Calculated properties

monoclinic Ca5Au2(001) surface (C2/c), 3.8 Å film by r²SCAN+D3(BJ)-ATM => density of states within about 0.2 eV of the Fermi level 0.507 states/eV per atom
rhombohedral Ta3WC3(11-20) surface (R3m), 6.1 Å film by vdW-DF-C09 => density of states within about 0.2 eV of the Fermi level 0.666 states/eV per atom
Ir4Zn5 (I4/mmm) by HSEsol => density of states within about 0.2 eV of the Fermi level 0.411 states/eV per atom
hexagonal MnCuGa(11-20) surface (P-6m2), 6.1 Å film by HSEsol => density of states within about 0.2 eV of the Fermi level 0.246 states/eV per atom, spin polarisation near the Fermi level 6.51 %, largest spin moment on one atom 4.184 μB
orthorhombic Sn2SbSe4(100) surface (Fdd2), 3.5 Å film by r²SCAN+rVV10 => density of states within about 0.2 eV of the Fermi level 0.378 states/eV per atom
monoclinic PtAuAg2(010) surface (C2/m), 5.6 Å film by r2SCAN meta-GGA => density of states within about 0.2 eV of the Fermi level 0.293 states/eV per atom
orthorhombic TaNiGe(100) surface (Pnma), 12.4 Å film by r²SCAN+rVV10 => density of states within about 0.2 eV of the Fermi level 0.786 states/eV per atom
Au6Ag5In, thin (001)-oriented layer, about 12 Å thick ({110} on the underlying tetragonal axes), with Cu for the outermost Au by WC (remark: doubtful) => density of states within about 0.2 eV of the Fermi level 0.306 states/eV per atom
Hf2AlSi2 (Immm), (100) surface, 5.7 Å film by HISS => density of states within about 0.2 eV of the Fermi level 0.570 states/eV per atom
cubic Y6In2N (Fm-3m) by HSE06 hybrid DFT => density of states within about 0.2 eV of the Fermi level 0.723 states/eV per atom
tetragonal Ru4Ir4Ni(100) surface (I4/mmm), 8.0 Å film by r2SCAN meta-GGA => density of states within about 0.2 eV of the Fermi level 1.258 states/eV per atom
PdNi2Au3Sn6 (P-3m1), (10-10) surface, 3.6 Å film by HSE06 hybrid DFT => density of states within about 0.2 eV of the Fermi level 0.459 states/eV per atom
Y2RhSi2 (P4/mbm), (100) surface, 9.7 Å film by N12 => density of states within about 0.2 eV of the Fermi level 0.750 states/eV per atom
orthorhombic WInO4(010) surface (Cmmm), 10.5 Å film by HSEsol => density of states within about 0.2 eV of the Fermi level 0.389 states/eV per atom
cubic HfTiMoCo (F-43m) by HSE06 hybrid DFT => density of states within about 0.2 eV of the Fermi level 0.433 states/eV per atom, mean Fermi velocity 5.810 10⁵ m/s
orthorhombic ordered Sr0.5Ca0.5Ga (Amm2) by DFT-LDA => density of states within about 0.2 eV of the Fermi level 0.535 states/eV per atom, mean Fermi velocity 4.807 10⁵ m/s
PdNiGe (P-62m), (10-10) surface, 10.8 Å film by r²SCAN+rVV10 => density of states within about 0.2 eV of the Fermi level 0.416 states/eV per atom
hexagonal Pt2B(10-11) surface (P6_3/mmc), 7.3 Å film by DFT (PBEsol) (remark: doubtful) => density of states within about 0.2 eV of the Fermi level 0.361 states/eV per atom
tetragonal IrRh4Al5 (P4/mmm) by HSE06 hybrid DFT => density of states within about 0.2 eV of the Fermi level 0.158 states/eV per atom
2H-tantalum(IV) sulfide, 2D slab, 4 layers by r2SCAN meta-GGA (remark: doubtful: the average over energy may be far from the value at the Fermi level itself, and can even change the other way) => density of states within about 0.2 eV of the Fermi level 0.757 states/eV per atom
RuNi4 (I4/m), (110) surface, 7.9 Å film by r2SCAN meta-GGA => density of states within about 0.2 eV of the Fermi level 1.637 states/eV per atom
cubic IrRhZnSn(110) surface (F-43m), 11.0 Å film by TM => density of states within about 0.2 eV of the Fermi level 0.471 states/eV per atom
tetragonal LaAu2GaSi(100) surface (P4/nmm), 4.3 Å film by DFT (PBEsol) => density of states within about 0.2 eV of the Fermi level 0.829 states/eV per atom
Hf2CSi (P63/mmc), (11-20) surface, 4.9 Å film by HISS => density of states within about 0.2 eV of the Fermi level 0.526 states/eV per atom
monoclinic InAuNiSn(010) surface (C2/m), 10.3 Å film by r²SCAN+rVV10 => density of states within about 0.2 eV of the Fermi level 0.474 states/eV per atom
orthorhombic TiIn2(010) surface (Cmmm), 13.1 Å film by BEEF-vdW => density of states within about 0.2 eV of the Fermi level 0.547 states/eV per atom
CoCu2Al4 (R-3m), (11-20) surface, 5.5 Å film by r2SCAN meta-GGA => density of states within about 0.2 eV of the Fermi level 0.349 states/eV per atom, largest spin moment on one atom 1.720 μB
W2CoNi (C2/m) by HISS => density of states within about 0.2 eV of the Fermi level 0.601 states/eV per atom, mean Fermi velocity 4.701 10⁵ m/s
CoNiB (Fdd2), (010) surface, 4.6 Å film by PBEsol+SOC => density of states within about 0.2 eV of the Fermi level 0.917 states/eV per atom, largest spin moment on one atom 0.714 μB, largest orbital moment on one atom, in size 0.038 μB
rhombohedral BaPtZnIn(11-20) surface (R3m), 4.5 Å film by DFT (PBEsol) => density of states within about 0.2 eV of the Fermi level 0.707 states/eV per atom
MgHfZn, (100) film, about 8 Å thick, with Cd for the outermost Mg by WC => density of states within about 0.2 eV of the Fermi level 0.723 states/eV per atom
h-ditungsten trinitride, 2D slab, 3 layers by rVV10 => density of states within about 0.2 eV of the Fermi level 0.403 states/eV per atom